## Li4Pd3AuPb4 (C222)
PBE results
average DOS within approximately ±0.4 eV of the Fermi level: 0.322 states/eV per atom